First-principles data

According to r2SCAN+rVV10, an antimony telluride (0001) [R3̄m]/Sr₂SnS₄(100) [Ama2] junction has an ideal work of separation of 0.284 J/m², a shortest nearest-neighbor distance across the interface of 3.27 Å and an interfacial dipole energy of 0.277 eV. According to r2SCAN+rVV10, a sodium iodide (100) [Fm3̄m]/magnesium tantalate (100) [P4₂/mnm] junction has an ideal work of separation of 0.542 J/m², a shortest nearest-neighbor distance across the interface of 2.28 Å and an interfacial dipole energy of -0.774 eV.